Formula  Space group  System  Theory  m*_DOS,e (HSE06) [m_e]
BiInO4  P2/c  carriers: electrons  HSE06 with spin-orbit coupling where it matters, at 300 K  0.16